With r2SCAN+rVV10, we obtain for LaNdMn2As2Te2 (space group P21/m) a B0 of 60 GPa.

With r2SCAN, we obtain for Ti₃Mn₄Sb (space group Im3̄m) a G of 28 GPa and a Young's modulus of 71 GPa.

Calculations on FeNi₃Al₄ (space group Im3̄m) with r2SCAN yield a volume of 11.8 A^3/atom.

Calculations on Fe₃Co₃Rh₂ (space group Amm2) (transition: Curie) with r2SCAN linear response, Monte Carlo yield a Curie point from linear-response theory of 1825 K.

With r2SCAN, we obtain for ordered Sn₀.₇₅Si₀.₂₅ (space group P1̄) a volume of 31.4 A^3/atom.

With r2SCAN+rVV10, we obtain for NaCdAs (space group Pnma) a ΔHf of -0.49 eV per atom.

With r2SCAN, we obtain for trititanium tetranitride (Ti₃N₄) (space group Cmcm) a net magnetization of 0.00 μB per atom.

Calculations on the (100) surface of SbO2F (space group C2/c) with r2SCAN yield an ionization potential of 8.86 eV.

With r2SCAN, we obtain for Li₅NbP₃ (space group Imm2) (remark: the magnetic order is undecided) a maximum local magnetic moment of 0.53 μ_B, a net magnetization of 0.07 T, an absolute value of the spin polarization at EF of 66 % and an energy gain of the FM state over the most stable alternative spin configuration of 2 meV per magnetic atom.

Calculations on niobium digermanide (NbGe₂) (space group Fddd) with r2SCAN yield a net magnetization of 0.00 μB per atom.

With r2SCAN, we obtain for ordered Ta₀.₅Nb₀.₅Ru (space group I4/mmm) a G of 67.5 GPa and a Young's modulus of 186 GPa.

With r2SCAN, we obtain for Ti₆Sn₂O (space group I4/mmm) a net magnetization of 0.00 μB per atom.

With r2SCAN+rVV10, we obtain for BaGe2NbN5 (space group R3m) a ΔHf of -0.75 eV per atom.

With r2SCAN+rVV10, we obtain for GeMoO₅ (space group P1̄) a ΔHf of -1.95 eV per atom.

Calculations on La2FeAlO6 (space group R-3) with derived from the RPA on the spins' coupling (on r2SCAN+U's orbitals) yield a RPA stabilisation of the most favourable antiparallel state with respect to the ferromagnet of 9 meV per magnetic atom.

Calculations on Ca2CoFe2N3 (space group C2/m) with r2SCAN yield a volume of 14.8 A^3/atom.

With r2SCAN, we obtain for the (031) surface of Zn2Ti3O8 (space group P21/c) a γ_surf of 0.85 J m⁻².

Calculations on TiP₃N₆ (space group C2/c) with r2SCAN+rVV10 (remark: the magnetic order is undecided) yield a net magnetization of 0.10 μB per atom.

With r2SCAN, we obtain for AlCr₂TiN₄ (space group R3̄m) a ΔHf of -1.24 eV per atom.

Calculations on FeRuP (space group Pnma) with r2SCAN yield a ΔHf of -0.42 eV per atom.

Experiment gives NaNbO3 (rhombic, Pbcm) a formation enthalpy of -1325 kJ/mol (298 K). With r2SCAN, we obtain for sodium metaniobate (NaNbO₃) (space group I4̄2d) a ΔHf of -2.63 eV per atom.

Calculations on MnReF₆ (space group R3̄) with r2SCAN+U yield a ρ of 5.20 g/cm3.

With HSE06, we obtain for MgZnMo2N4 (space group R3m) a calculated minimum vertical gap between the valence and conduction bands of 1.61 eV.

With r2SCAN, we obtain for Mg₃Co₂Ru (space group Fd3̄m) a volume of 15.9 A^3/atom.